Relaxed structures from a DFT study of an adlayer of EtCp on Al-terminated NiAl(100)

They can include metastable forms and reference structures, such as a clean host or a free molecule. Learned potentials proposed many of the starting structures, and made any amorphous part.

A slab (Al72C42H54Ni54), relaxed in rev-vdW-DF2 with the first 72 atoms held:
222
Lattice="12.2214 0 0 0 12.2214 0 0 0 30" pbc="T T F"
Al 2.037 0 6
Al 6.111 0 6
Al 10.184 0 6
Al 0 2.037 6
Al 4.074 2.037 6
Al 8.148 2.037 6
Al 2.037 4.074 6
Al 6.111 4.074 6
Al 10.184 4.074 6
Al 0 6.111 6
Al 4.074 6.111 6
Al 8.148 6.111 6
Al 2.037 8.148 6
Al 6.111 8.148 6
Al 10.184 8.148 6
Al 0 10.184 6
Al 4.074 10.184 6
Al 8.148 10.184 6
Ni 0 0 7.44
Ni 4.074 0 7.44
Ni 8.148 0 7.44
Ni 2.037 2.037 7.44
Ni 6.111 2.037 7.44
Ni 10.184 2.037 7.44
Ni 0 4.074 7.44
Ni 4.074 4.074 7.44
Ni 8.148 4.074 7.44
Ni 2.037 6.111 7.44
Ni 6.111 6.111 7.44
Ni 10.184 6.111 7.44
Ni 0 8.148 7.44
Ni 4.074 8.148 7.44
Ni 8.148 8.148 7.44
Ni 2.037 10.184 7.44
Ni 6.111 10.184 7.44
Ni 10.184 10.184 7.44
Al 2.037 0 8.881
Al 6.111 0 8.881
Al 10.184 0 8.881
Al 0 2.037 8.881
Al 4.074 2.037 8.881
Al 8.148 2.037 8.881
Al 2.037 4.074 8.881
Al 6.111 4.074 8.881
Al 10.184 4.074 8.881
Al 0 6.111 8.881
Al 4.074 6.111 8.881
Al 8.148 6.111 8.881
Al 2.037 8.148 8.881
Al 6.111 8.148 8.881
Al 10.184 8.148 8.881
Al 0 10.184 8.881
Al 4.074 10.184 8.881
Al 8.148 10.184 8.881
Ni 0 0 10.321
Ni 4.074 0 10.321
Ni 8.148 0 10.321
Ni 2.037 2.037 10.321
Ni 6.111 2.037 10.321
Ni 10.184 2.037 10.321
Ni 0 4.074 10.321
Ni 4.074 4.074 10.321
Ni 8.148 4.074 10.321
Ni 2.037 6.111 10.321
Ni 6.111 6.111 10.321
Ni 10.184 6.111 10.321
Ni 0 8.148 10.321
Ni 4.074 8.148 10.321
Ni 8.148 8.148 10.321
Ni 2.037 10.184 10.321
Ni 6.111 10.184 10.321
Ni 10.184 10.184 10.321
Al 8.165 2.033 11.729
Al 0.013 6.113 11.739
Al 8.132 6.101 11.73
Al 6.114 8.143 11.742
Al 10.176 8.175 11.736
Al 4.069 10.189 11.73
Al 8.153 10.175 11.747
Al 12.207 10.194 11.728
Al 6.113 12.205 11.727
Al 2.018 0.024 11.767
Al 10.198 0.001 11.769
Al 0.012 2.031 11.754
Al 4.063 2.056 11.764
Al 2.043 4.069 11.78
Al 6.1 4.075 11.753
Al 10.192 4.057 11.751
Al 4.075 6.097 11.757
Al 2.031 8.146 11.752
Ni 6.116 2.003 13.086
Ni 10.153 6.135 13.093
Ni 2.032 10.213 13.112
Ni 4.04 0.022 13.18
Ni 8.173 0.012 13.216
Ni 8.173 4.075 13.159
Ni 12.212 4.098 13.168
Ni 6.12 6.109 13.225
Ni 4.067 8.129 13.151
Ni 8.122 8.061 13.225
Ni 12.218 8.133 13.188
Ni 6.088 10.183 13.191
Ni 12.207 0.004 13.282
Ni 2.093 2.012 13.305
Ni 10.193 1.996 13.276
Ni 4.055 4.1 13.275
Ni 2.074 6.139 13.289
Ni 10.189 10.237 13.259
Al 6.097 0.007 14.528
Al 0.026 2.081 14.519
Al 8.132 2.063 14.527
Al 12.2 6.127 14.546
Al 10.151 8.145 14.528
Al 0.032 10.142 14.488
Al 4.084 10.184 14.523
Al 8.117 10.162 14.49
Al 6.134 4.005 14.567
Al 1.971 4.11 14.644
Al 10.209 4.09 14.625
Al 2.045 8.208 14.638
Al 6.074 8.194 14.581
Al 4.119 2.026 14.707
Al 8.164 6.009 14.653
Al 4.112 6.162 14.659
Al 2.043 12.15 14.734
Al 10.142 12.213 14.73
C 6.174 3.103 16.417
C 10.197 5.077 16.431
C 11.391 6.07 16.414
H 6.997 7.364 16.421
C 3.378 10.132 16.383
C 5.792 0.685 16.542
C 7.473 2.314 16.55
H 3.053 3.64 16.537
H 5.464 5.457 16.479
C 2.393 8.936 16.547
H 11.535 11.901 16.545
C 5.031 2.027 16.576
C 8.911 5.959 16.63
C 5.94 7.636 16.599
C 1.983 3.879 16.694
C 5.05 6.441 16.732
C 10.816 7.39 16.703
C 2.516 11.393 16.661
C 7.164 0.953 16.762
C 9.443 7.341 16.772
C 10.471 12.114 16.776
H 1.311 1.722 16.912
H 11.406 8.284 16.914
H 7.904 0.186 17.003
H 8.379 2.734 16.996
H 5.333 12.022 17.002
H 12.217 5.806 17.084
H 2.869 8.087 17.061
H 8.82 8.194 17.055
H 3.091 12.202 17.132
H 6.087 3.833 17.238
H 4.165 10.043 17.159
H 10.651 2.094 17.296
C 1.23 2.752 17.26
H 10.304 4.367 17.273
H 9.905 9.989 17.341
H 6.648 10.281 17.291
C 1.305 9.517 17.37
H 2.14 5.976 17.5
C 1.427 10.87 17.527
C 10.299 1.105 17.588
C 1.78 4.962 17.649
C 9.879 11.046 17.598
H 7.891 4.463 17.802
C 5.763 8.411 17.803
C 8.111 5.535 17.882
H 7.139 6.041 17.94
C 4.383 2.208 17.969
C 4.446 6.559 18.012
H 0.613 8.918 17.968
H 3.513 1.543 18.088
H 3.977 3.229 18.053
C 6.548 9.624 18.175
H 0.498 0.43 18.32
C 0.629 3.166 18.432
H 7.587 9.31 18.398
H 3.824 5.8 18.478
C 4.834 7.756 18.623
C 0.793 11.644 18.64
C 0.982 4.536 18.692
C 9.649 0.799 18.758
C 9.396 11.593 18.76
H 12.095 11.138 18.973
H 0.004 2.555 19.084
H 6.158 2.734 19.145
H 5.757 1.004 19.197
C 5.325 2.014 19.165
H 9.801 5.234 19.246
C 8.845 5.776 19.206
H 4.965 10.724 19.202
H 9.06 6.845 19.368
C 6.002 10.395 19.374
H 2.692 0.061 19.543
H 9.479 2.782 19.525
H 1.655 7.177 19.474
H 11.745 5.832 19.561
H 4.482 8.107 19.593
H 8.91 11.049 19.571
H 6.613 11.285 19.571
C 0.486 5.364 19.841
C 1.761 11.771 19.83
C 9.275 1.75 19.855
H 8.188 1.697 20.046
H 4.772 2.172 20.104
H 8.229 5.426 20.05
H 2.027 10.778 20.225
C 1.451 6.464 20.288
H 6.01 9.775 20.284
H 1.297 0.132 20.641
H 2.413 6.039 20.611
H 0.254 4.699 20.691
H 11.113 1.558 21.022
H 1.031 7.036 21.128
C 10.025 1.47 21.165
H 9.822 0.451 21.528
H 9.725 2.176 21.954

A slab (Al72C49H63Ni54), relaxed in rev-vdW-DF2 with the first 72 atoms held:
238
Lattice="12.2214 0 0 0 12.2214 0 0 0 30" pbc="T T F"
Al 2.037 0 6
Al 6.111 0 6
Al 10.184 0 6
Al 0 2.037 6
Al 4.074 2.037 6
Al 8.148 2.037 6
Al 2.037 4.074 6
Al 6.111 4.074 6
Al 10.184 4.074 6
Al 0 6.111 6
Al 4.074 6.111 6
Al 8.148 6.111 6
Al 2.037 8.148 6
Al 6.111 8.148 6
Al 10.184 8.148 6
Al 0 10.184 6
Al 4.074 10.184 6
Al 8.148 10.184 6
Ni 0 0 7.44
Ni 4.074 0 7.44
Ni 8.148 0 7.44
Ni 2.037 2.037 7.44
Ni 6.111 2.037 7.44
Ni 10.184 2.037 7.44
Ni 0 4.074 7.44
Ni 4.074 4.074 7.44
Ni 8.148 4.074 7.44
Ni 2.037 6.111 7.44
Ni 6.111 6.111 7.44
Ni 10.184 6.111 7.44
Ni 0 8.148 7.44
Ni 4.074 8.148 7.44
Ni 8.148 8.148 7.44
Ni 2.037 10.184 7.44
Ni 6.111 10.184 7.44
Ni 10.184 10.184 7.44
Al 2.037 0 8.881
Al 6.111 0 8.881
Al 10.184 0 8.881
Al 0 2.037 8.881
Al 4.074 2.037 8.881
Al 8.148 2.037 8.881
Al 2.037 4.074 8.881
Al 6.111 4.074 8.881
Al 10.184 4.074 8.881
Al 0 6.111 8.881
Al 4.074 6.111 8.881
Al 8.148 6.111 8.881
Al 2.037 8.148 8.881
Al 6.111 8.148 8.881
Al 10.184 8.148 8.881
Al 0 10.184 8.881
Al 4.074 10.184 8.881
Al 8.148 10.184 8.881
Ni 0 0 10.321
Ni 4.074 0 10.321
Ni 8.148 0 10.321
Ni 2.037 2.037 10.321
Ni 6.111 2.037 10.321
Ni 10.184 2.037 10.321
Ni 0 4.074 10.321
Ni 4.074 4.074 10.321
Ni 8.148 4.074 10.321
Ni 2.037 6.111 10.321
Ni 6.111 6.111 10.321
Ni 10.184 6.111 10.321
Ni 0 8.148 10.321
Ni 4.074 8.148 10.321
Ni 8.148 8.148 10.321
Ni 2.037 10.184 10.321
Ni 6.111 10.184 10.321
Ni 10.184 10.184 10.321
Al 8.141 2.028 11.709
Al 6.073 4.071 11.732
Al 10.194 4.067 11.718
Al 0.035 6.108 11.738
Al 8.134 6.138 11.734
Al 6.114 8.149 11.719
Al 10.199 8.171 11.739
Al 12.201 10.193 11.75
Al 6.104 12.206 11.716
Al 10.198 12.205 11.749
Al 2.018 0.031 11.753
Al 0.022 2.029 11.765
Al 4.03 2.062 11.774
Al 2.041 4.07 11.792
Al 4.068 6.092 11.769
Al 2.048 8.131 11.76
Al 4.087 10.174 11.758
Al 8.164 10.182 11.753
Ni 6.075 2.025 13.057
Ni 10.184 2.018 13.136
Ni 8.108 4.115 13.103
Ni 10.181 6.112 13.056
Ni 2.011 10.216 13.098
Ni 4.025 0.031 13.163
Ni 0.02 4.07 13.23
Ni 6.097 6.054 13.191
Ni 4.085 8.088 13.205
Ni 0.018 8.166 13.177
Ni 8.194 8.19 13.184
Ni 6.188 10.202 13.245
Ni 8.168 12.176 13.204
Ni 4.03 4.092 13.309
Ni 2.121 6.063 13.332
Ni 10.165 10.203 13.309
Ni 12.219 12.201 13.264
Ni 2.032 2.073 13.37
Al 8.144 2.06 14.439
Al 6.148 8.142 14.407
Al 6.074 0.039 14.454
Al 10.123 4.085 14.487
Al 12.198 6.134 14.501
Al 4.091 10.187 14.538
Al 10.164 0.05 14.607
Al 12.125 2.06 14.614
Al 6.131 3.986 14.577
Al 8.151 6.115 14.615
Al 10.2 8.114 14.561
Al 2.062 8.151 14.582
Al 0.043 10.133 14.645
Al 2.048 12.193 14.63
Al 4.093 2.038 14.754
Al 1.969 4.086 14.789
Al 4.179 6.126 14.8
Al 8.162 10.203 14.776
C 3.189 10.246 16.344
C 7.506 2.206 16.42
C 6.23 3.037 16.392
C 9.941 4.797 16.411
H 5.993 6.123 16.355
C 10.079 7.229 16.394
C 2.112 9.089 16.374
C 5.761 0.651 16.466
C 9.048 6.06 16.464
H 7.962 8.761 16.535
C 7.141 0.843 16.586
H 0.498 1.248 16.627
C 5.058 1.995 16.608
H 3.328 4.107 16.611
C 11.408 6.613 16.606
C 2.376 11.533 16.65
H 11.088 11.545 16.59
H 7.836 0.02 16.703
C 10.686 0.343 16.671
C 11.644 1.485 16.673
C 11.302 5.238 16.662
H 4.974 8.587 16.724
C 0.789 9.807 16.73
H 12.143 4.576 16.846
C 4.987 6.317 16.785
H 8.396 2.57 16.934
C 2.264 4.29 16.854
H 2.318 6.554 16.929
H 0.081 7.155 16.912
C 8.14 9.815 16.858
H 5.284 11.974 16.867
H 9.606 3.954 17.026
H 2.914 0.115 17.163
H 6.264 3.785 17.192
H 9.863 7.979 17.157
H 2.371 8.41 17.204
H 3.876 10.107 17.197
C 4.897 7.691 17.335
H 0.048 9.227 17.295
C 1.185 11.059 17.284
C 2.029 5.628 17.417
H 10.343 9.682 17.474
H 5.985 10.199 17.46
C 11.215 2.33 17.737
C 9.795 0.591 17.756
H 7.588 5.214 17.814
C 8.23 6.111 17.767
H 7.535 6.97 17.758
C 9.309 9.817 17.779
C 7.024 10.155 17.77
H 1.881 2.304 17.884
C 1.824 3.388 17.927
H 4.856 4.407 18.022
C 4.831 5.484 17.992
C 4.542 2.006 18.068
H 11.721 3.23 18.052
H 9.024 12.138 18.105
H 3.852 1.157 18.214
H 3.937 2.892 18.283
C 10.092 1.802 18.382
H 0.756 0.488 18.616
C 0.636 11.619 18.558
C 1.467 5.535 18.662
C 4.673 7.659 18.69
H 11.79 11.389 18.672
C 1.37 4.127 18.988
C 7.483 10.306 19.046
H 6.221 0.978 19.065
H 6.318 2.755 19.123
H 9.813 5.376 19.1
C 9.066 6.183 19.052
C 4.657 6.268 19.088
H 9.601 7.142 19.131
H 1.412 7.613 19.106
C 8.913 10.052 19.066
C 5.625 1.9 19.152
H 8.708 3.241 19.159
H 4.706 9.747 19.191
H 12.123 6.765 19.445
C 9.341 2.412 19.53
C 1.004 6.675 19.521
C 4.42 8.786 19.646
C 1.402 10.984 19.737
H 2.478 11.205 19.682
H 3.333 8.855 19.837
H 1.276 9.891 19.752
H 8.639 1.663 19.93
H 0.983 3.719 19.924
H 8.413 6.094 19.935
H 6.878 10.539 19.923
H 10.785 9.665 20.015
H 5.148 1.899 20.146
H 4.502 5.899 20.102
H 10.902 3.745 20.282
C 9.771 9.999 20.296
H 10.342 12.097 20.485
C 10.242 2.944 20.647
H 1.012 11.389 20.683
H 6.213 8.456 20.848
C 1.381 6.556 21
C 5.134 8.612 20.993
H 9.37 9.212 20.963
H 10.879 2.146 21.058
H 2.47 6.489 21.129
C 9.855 11.312 21.082
H 8.853 11.676 21.358
H 9.64 3.361 21.468
H 0.935 5.658 21.455
H 4.741 7.745 21.543
H 1.022 7.427 21.569
H 4.993 9.499 21.63
H 10.431 11.181 22.01

A slab (Al72C49H63Ni54), relaxed in rev-vdW-DF2 with the first 72 atoms held:
238
Lattice="12.2214 0 0 0 12.2214 0 0 0 30" pbc="T T F"
Al 2.037 0 6
Al 6.111 0 6
Al 10.184 0 6
Al 0 2.037 6
Al 4.074 2.037 6
Al 8.148 2.037 6
Al 2.037 4.074 6
Al 6.111 4.074 6
Al 10.184 4.074 6
Al 0 6.111 6
Al 4.074 6.111 6
Al 8.148 6.111 6
Al 2.037 8.148 6
Al 6.111 8.148 6
Al 10.184 8.148 6
Al 0 10.184 6
Al 4.074 10.184 6
Al 8.148 10.184 6
Ni 0 0 7.44
Ni 4.074 0 7.44
Ni 8.148 0 7.44
Ni 2.037 2.037 7.44
Ni 6.111 2.037 7.44
Ni 10.184 2.037 7.44
Ni 0 4.074 7.44
Ni 4.074 4.074 7.44
Ni 8.148 4.074 7.44
Ni 2.037 6.111 7.44
Ni 6.111 6.111 7.44
Ni 10.184 6.111 7.44
Ni 0 8.148 7.44
Ni 4.074 8.148 7.44
Ni 8.148 8.148 7.44
Ni 2.037 10.184 7.44
Ni 6.111 10.184 7.44
Ni 10.184 10.184 7.44
Al 2.037 0 8.881
Al 6.111 0 8.881
Al 10.184 0 8.881
Al 0 2.037 8.881
Al 4.074 2.037 8.881
Al 8.148 2.037 8.881
Al 2.037 4.074 8.881
Al 6.111 4.074 8.881
Al 10.184 4.074 8.881
Al 0 6.111 8.881
Al 4.074 6.111 8.881
Al 8.148 6.111 8.881
Al 2.037 8.148 8.881
Al 6.111 8.148 8.881
Al 10.184 8.148 8.881
Al 0 10.184 8.881
Al 4.074 10.184 8.881
Al 8.148 10.184 8.881
Ni 0 0 10.321
Ni 4.074 0 10.321
Ni 8.148 0 10.321
Ni 2.037 2.037 10.321
Ni 6.111 2.037 10.321
Ni 10.184 2.037 10.321
Ni 0 4.074 10.321
Ni 4.074 4.074 10.321
Ni 8.148 4.074 10.321
Ni 2.037 6.111 10.321
Ni 6.111 6.111 10.321
Ni 10.184 6.111 10.321
Ni 0 8.148 10.321
Ni 4.074 8.148 10.321
Ni 8.148 8.148 10.321
Ni 2.037 10.184 10.321
Ni 6.111 10.184 10.321
Ni 10.184 10.184 10.321
Al 8.142 2.027 11.71
Al 6.074 4.07 11.732
Al 10.195 4.069 11.719
Al 0.035 6.109 11.738
Al 8.134 6.137 11.734
Al 6.113 8.148 11.719
Al 10.198 8.172 11.739
Al 12.2 10.194 11.75
Al 6.106 12.205 11.716
Al 10.198 12.205 11.75
Al 2.019 0.032 11.752
Al 0.023 2.031 11.764
Al 4.031 2.062 11.773
Al 2.042 4.072 11.792
Al 4.069 6.091 11.769
Al 2.047 8.132 11.76
Al 4.087 10.173 11.758
Al 8.164 10.181 11.753
Ni 6.077 2.023 13.057
Ni 10.185 2.019 13.135
Ni 8.11 4.115 13.104
Ni 10.181 6.114 13.057
Ni 2.01 10.216 13.096
Ni 4.028 0.031 13.162
Ni 0.021 4.073 13.229
Ni 6.098 6.052 13.191
Ni 4.081 8.086 13.207
Ni 0.015 8.169 13.178
Ni 8.194 8.186 13.184
Ni 6.188 10.2 13.244
Ni 8.168 12.172 13.208
Ni 4.032 4.091 13.307
Ni 2.121 6.064 13.332
Ni 10.164 10.202 13.311
Ni -0.001 12.204 13.261
Ni 2.034 2.077 13.368
Al 8.147 2.059 14.439
Al 6.145 8.138 14.404
Al 6.074 0.036 14.455
Al 10.125 4.087 14.489
Al 12.198 6.135 14.502
Al 4.09 10.185 14.535
Al 10.164 0.05 14.605
Al 12.127 2.064 14.611
Al 6.134 3.985 14.575
Al 8.152 6.115 14.619
Al 10.2 8.115 14.565
Al 2.057 8.153 14.585
Al 0.043 10.138 14.645
Al 2.05 12.196 14.623
Al 4.096 2.039 14.754
Al 1.971 4.088 14.789
Al 4.178 6.12 14.799
Al 8.159 10.19 14.779
C 3.186 10.245 16.34
C 7.513 2.203 16.42
C 6.237 3.036 16.389
C 9.946 4.804 16.41
H 5.993 6.122 16.355
C 10.081 7.24 16.404
C 2.098 9.098 16.375
C 5.763 0.652 16.467
C 9.051 6.067 16.47
H 7.947 8.714 16.534
C 7.143 0.841 16.587
H 0.509 1.266 16.622
C 5.063 1.997 16.608
H 3.334 4.119 16.613
C 11.41 6.623 16.613
C 2.389 11.539 16.643
H 11.102 11.558 16.581
H 7.836 0.016 16.706
C 10.697 0.356 16.661
C 11.654 1.498 16.672
C 11.307 5.247 16.661
H 4.928 8.568 16.709
C 0.779 9.833 16.726
H 12.148 4.586 16.845
C 4.985 6.303 16.784
H 8.401 2.566 16.939
C 2.268 4.297 16.854
H 2.316 6.561 16.926
H 0.083 7.166 16.916
C 8.099 9.767 16.865
H 5.286 11.977 16.871
H 9.613 3.963 17.03
H 2.935 0.119 17.149
H 6.274 3.786 17.186
H 9.867 7.991 17.166
H 2.349 8.422 17.21
H 3.87 10.103 17.194
C 4.873 7.677 17.328
H 0.033 9.264 17.296
C 1.194 11.083 17.279
C 2.03 5.636 17.416
H 5.926 10.152 17.377
H 10.288 9.71 17.544
C 9.809 0.598 17.748
C 11.229 2.336 17.743
C 6.954 10.143 17.719
H 7.598 5.204 17.817
C 8.236 6.104 17.775
H 7.538 6.96 17.778
C 9.242 9.839 17.811
H 1.893 2.312 17.886
C 1.833 3.396 17.93
H 4.881 4.397 18.03
C 4.84 5.473 17.994
C 4.549 2.011 18.068
H 11.736 3.233 18.064
H 9.033 12.147 18.085
H 3.865 1.157 18.218
H 3.938 2.893 18.281
C 10.11 1.798 18.389
H 0.847 0.52 18.618
C 0.666 11.659 18.554
C 1.472 5.542 18.663
C 4.649 7.648 18.683
H 11.81 11.489 18.666
C 1.38 4.135 18.99
C 7.378 10.405 18.99
H 6.238 0.999 19.063
H 6.32 2.776 19.12
H 9.823 5.357 19.1
C 9.077 6.167 19.058
C 4.654 6.259 19.087
H 9.615 7.124 19.139
H 1.401 7.622 19.101
C 8.811 10.186 19.062
C 5.634 1.915 19.151
H 8.737 3.219 19.226
H 4.635 9.74 19.165
H 12.121 6.76 19.449
C 1.003 6.68 19.52
C 9.368 2.373 19.56
C 4.384 8.776 19.635
H 1.216 9.894 19.74
C 1.395 10.979 19.732
H 2.481 11.149 19.684
H 3.301 8.817 19.849
H 6.747 10.704 19.828
H 8.666 1.612 19.938
H 0.997 3.727 19.927
H 8.427 6.076 19.943
H 5.16 1.911 20.146
H 4.506 5.892 20.103
H 10.694 10.065 20.052
C 9.661 10.378 20.282
H 10.941 3.667 20.352
H 9.714 11.456 20.537
C 10.282 2.854 20.69
H 1.021 11.397 20.679
H 6.213 8.509 20.793
C 1.387 6.568 20.999
C 5.134 8.632 20.964
H 10.919 2.034 21.057
H 2.478 6.514 21.123
H 9.111 8.525 21.293
H 9.691 3.236 21.535
H 0.954 5.666 21.456
H 4.782 7.756 21.528
C 9.156 9.603 21.505
H 1.02 7.436 21.567
H 4.982 9.518 21.601
H 8.146 9.929 21.795
H 9.818 9.757 22.37

A slab (Al72C49H63Ni54), relaxed in rev-vdW-DF2 with the first 72 atoms held:
238
Lattice="12.2214 0 0 0 12.2214 0 0 0 30" pbc="T T F"
Al 2.037 0 6
Al 6.111 0 6
Al 10.184 0 6
Al 0 2.037 6
Al 4.074 2.037 6
Al 8.148 2.037 6
Al 2.037 4.074 6
Al 6.111 4.074 6
Al 10.184 4.074 6
Al 0 6.111 6
Al 4.074 6.111 6
Al 8.148 6.111 6
Al 2.037 8.148 6
Al 6.111 8.148 6
Al 10.184 8.148 6
Al 0 10.184 6
Al 4.074 10.184 6
Al 8.148 10.184 6
Ni 0 0 7.44
Ni 4.074 0 7.44
Ni 8.148 0 7.44
Ni 2.037 2.037 7.44
Ni 6.111 2.037 7.44
Ni 10.184 2.037 7.44
Ni 0 4.074 7.44
Ni 4.074 4.074 7.44
Ni 8.148 4.074 7.44
Ni 2.037 6.111 7.44
Ni 6.111 6.111 7.44
Ni 10.184 6.111 7.44
Ni 0 8.148 7.44
Ni 4.074 8.148 7.44
Ni 8.148 8.148 7.44
Ni 2.037 10.184 7.44
Ni 6.111 10.184 7.44
Ni 10.184 10.184 7.44
Al 2.037 0 8.881
Al 6.111 0 8.881
Al 10.184 0 8.881
Al 0 2.037 8.881
Al 4.074 2.037 8.881
Al 8.148 2.037 8.881
Al 2.037 4.074 8.881
Al 6.111 4.074 8.881
Al 10.184 4.074 8.881
Al 0 6.111 8.881
Al 4.074 6.111 8.881
Al 8.148 6.111 8.881
Al 2.037 8.148 8.881
Al 6.111 8.148 8.881
Al 10.184 8.148 8.881
Al 0 10.184 8.881
Al 4.074 10.184 8.881
Al 8.148 10.184 8.881
Ni 0 0 10.321
Ni 4.074 0 10.321
Ni 8.148 0 10.321
Ni 2.037 2.037 10.321
Ni 6.111 2.037 10.321
Ni 10.184 2.037 10.321
Ni 0 4.074 10.321
Ni 4.074 4.074 10.321
Ni 8.148 4.074 10.321
Ni 2.037 6.111 10.321
Ni 6.111 6.111 10.321
Ni 10.184 6.111 10.321
Ni 0 8.148 10.321
Ni 4.074 8.148 10.321
Ni 8.148 8.148 10.321
Ni 2.037 10.184 10.321
Ni 6.111 10.184 10.321
Ni 10.184 10.184 10.321
Al 8.14 2.028 11.709
Al 6.073 4.072 11.732
Al 10.192 4.067 11.717
Al 0.034 6.109 11.737
Al 8.132 6.139 11.737
Al 6.116 8.149 11.722
Al 10.199 8.171 11.74
Al 12.201 10.192 11.75
Al 6.106 12.207 11.716
Al 10.198 12.204 11.75
Al 2.018 0.03 11.752
Al 0.021 2.028 11.764
Al 4.03 2.063 11.773
Al 2.041 4.071 11.791
Al 4.069 6.092 11.768
Al 2.049 8.132 11.759
Al 4.088 10.174 11.757
Al 8.166 10.182 11.754
Ni 6.074 2.029 13.058
Ni 10.181 2.015 13.135
Ni 8.105 4.115 13.103
Ni 10.181 6.112 13.055
Ni 2.012 10.214 13.096
Ni 4.027 0.031 13.158
Ni 0.017 4.069 13.225
Ni 6.093 6.053 13.198
Ni 4.087 8.088 13.202
Ni 0.019 8.166 13.178
Ni 8.197 8.192 13.19
Ni 6.195 10.202 13.247
Ni 8.169 12.176 13.207
Ni 4.031 4.095 13.306
Ni 2.122 6.067 13.328
Ni 10.167 10.201 13.312
Ni 12.218 12.199 13.263
Ni 2.033 2.073 13.365
Al 8.14 2.062 14.44
Al 6.151 8.142 14.412
Al 6.072 0.039 14.453
Al 10.122 4.082 14.483
Al 12.199 6.132 14.499
Al 4.097 10.183 14.531
Al 10.163 0.049 14.608
Al 12.125 2.059 14.612
Al 6.126 3.99 14.58
Al 8.149 6.114 14.615
Al 2.064 8.149 14.584
Al 10.202 8.111 14.566
Al 0.046 10.133 14.646
Al 2.051 12.193 14.622
Al 4.093 2.036 14.755
Al 1.969 4.089 14.773
Al 4.173 6.138 14.809
Al 8.164 10.202 14.786
C 3.203 10.239 16.337
C 7.497 2.226 16.429
C 6.215 3.046 16.399
C 9.942 4.787 16.407
H 5.961 6.128 16.383
C 10.085 7.218 16.396
C 2.122 9.086 16.376
C 5.768 0.652 16.456
C 9.052 6.051 16.461
C 7.148 0.861 16.582
H 0.484 1.245 16.627
C 5.054 1.991 16.612
H 3.345 4.112 16.575
C 11.415 6.599 16.607
H 7.967 8.781 16.563
C 2.398 11.53 16.637
H 11.085 11.543 16.593
H 7.852 0.045 16.693
C 10.676 0.339 16.667
C 11.631 1.483 16.669
C 11.304 5.223 16.656
C 0.801 9.813 16.726
C 2.279 4.261 16.831
H 12.144 4.558 16.833
C 4.955 6.343 16.804
H 5.03 8.615 16.755
H 8.391 2.597 16.93
H 0.088 7.138 16.92
C 8.177 9.831 16.878
H 5.303 11.973 16.867
H 9.607 3.943 17.021
H 2.284 6.52 17.029
H 2.94 0.112 17.145
H 6.233 3.795 17.199
H 9.868 7.962 17.164
H 2.376 8.41 17.211
H 3.896 10.102 17.185
H 0.064 9.238 17.3
C 1.204 11.069 17.27
C 4.92 7.719 17.363
H 10.398 9.662 17.403
C 2.012 5.561 17.463
H 6.052 10.254 17.572
H 1.945 2.214 17.738
C 11.2 2.328 17.732
H 7.535 6.965 17.744
C 9.786 0.585 17.755
C 1.855 3.291 17.846
H 7.579 5.209 17.799
C 8.225 6.102 17.758
C 9.382 9.814 17.753
C 7.104 10.196 17.833
H 11.7 3.231 18.044
H 4.777 4.434 18.039
C 4.795 5.512 18.015
C 4.558 1.992 18.079
H 9.012 12.136 18.104
H 3.876 1.138 18.231
H 3.949 2.873 18.304
C 10.082 1.795 18.381
C 0.67 11.634 18.546
H 0.824 0.499 18.616
C 1.44 5.382 18.696
C 4.739 7.689 18.726
H 11.819 11.433 18.663
C 1.379 3.957 18.944
C 9.052 6.17 19.048
H 6.258 0.976 19.053
H 6.336 2.754 19.119
H 9.797 5.361 19.098
C 4.678 6.298 19.118
H 9.589 7.127 19.134
C 9.045 10.063 19.053
C 7.623 10.348 19.088
C 5.653 1.892 19.151
H 8.689 3.22 19.17
H 4.394 9.758 19.188
H 1.435 7.404 19.348
H 12.074 6.628 19.407
C 9.336 2.4 19.535
C 0.929 6.457 19.608
H 2.511 11.166 19.65
C 4.698 8.83 19.702
H 1.295 9.865 19.683
C 1.432 10.956 19.704
H 8.649 1.644 19.948
H 0.998 3.489 19.852
H 8.394 6.08 19.928
H 10.95 9.676 19.936
H 5.729 9.008 20.047
H 7.064 10.616 19.986
H 5.186 1.88 20.148
H 4.53 5.933 20.135
H 10.894 3.751 20.261
C 9.943 9.997 20.253
H 10.486 12.102 20.463
C 10.245 2.948 20.639
H 2.775 8.409 20.667
H 1.054 11.335 20.665
C 3.82 8.609 20.936
H 9.57 9.195 20.918
H 10.892 2.158 21.05
C 1.101 6.155 21.099
C 10.037 11.297 21.061
H 2.153 5.947 21.345
H 0.508 5.277 21.396
H 9.041 11.638 21.383
H 9.648 3.367 21.463
H 4.178 7.758 21.533
H 3.839 9.498 21.585
H 0.767 7.002 21.715
H 10.651 11.157 21.963
